Computed values

formula	symmetry	system	theory	result
V2RuPt	Pmmm	4/4 SL	vdW-DF-cx	density of states within about 0.4 eV of the Fermi level 1.137 states/eV per atom
PrNi2In	Pmma	-	MS-PBEl	density of states within about 0.4 eV of the Fermi level 1.223 states/eV per atom; spin polarisation near the Fermi level 55.94 %; largest spin moment on one atom 1.978 μB